First-principles data

* TiNb4C4 (space group C2/m), (31-2) surface: RPBE adsorption energy of intact NH<sub>3</sub> (RPBE) -0.59 eV